DFT results

DFT-PBE run on InAl2P2As (P3m1), (11-20) surface, 8.0 Å film finished: electron affinity = 4.15 eV
DFT (r2SCAN) run on monoclinic NaOH (P21/m), (010) surface, 6.8 Å film finished: surface energy per unit area = 0.52 J/m²
PBE+D3(BJ) run on monoclinic BiSb5Te9 (Cm), two-dimensional structure, 2L finished: theoretical minimum vertical band gap = 0.438 eV
DFT (LDA) run on monoclinic Al4As2PSb (Cm) (remark: doubtful: it includes the strain energy of another functional's geometry) finished: formation energy from the elements = -0.38 eV per atom
rev-vdW-DF2 run on hexagonal tungsten chromium telluride WCrTe4 (P-6m2), neutral W antisite on the Te site (next to 3 Cr), 24-atom host supercell finished: D(E) averaged from about 0.4 eV below to about 0.4 eV above E_F = 0.386 states/eV per atom, spin polarization ratio near the Fermi energy = 22.95 %, cell spin magnetic moment = 4.784 μ_B, maximum site-projected spin moment = 2.206 μ_B
DFT-PBEsol run on rhombohedral cobalt bismuth tin oxide CoBi2SnO6 (R3), neutral O-site vacancy (site 2 of 2), 30-atom host supercell finished: cell spin magnetic moment = 8.919 μ_B, maximum site-projected spin moment = 2.534 μ_B
DFT-PBE run on MgHg2 (I4/mmm), (100) surface, 5.9 Å film finished: work function = 3.89 eV
DFT (LDA) run on trigonal MoO8TeZr (P3m1) (remark: doubtful: it includes the strain energy of another functional's geometry) finished: mixing energy relative to ZrMo2O8 and ZrTe2O8 in the P-3m1 structure = 1.292 meV/atom